Calculated properties

Formula	System	Theory	Remark	Activation barrier relative to the adsorbed reactant [eV]
reaction hfac* → CHC(CF3)O* + CF3CO* on Ru(0001)	hfac: hexafluoroacetylacetonate	rev-vdW-DF2	this method missed its lab check	0.72
dissociation of adsorbed cyclo[C(CH₂CH₃)(O)CCHCHCHCH] into cyclo[C(CH₂CH₃)(O)CCCHCHCH]* and H* on Mo(321)	-	RPBE//rev-vdW-DF2	-	0.78